DFT results

* Lu2Ir3Al9 in Cmcm, (110) surface: r2SCAN work function 4.5 eV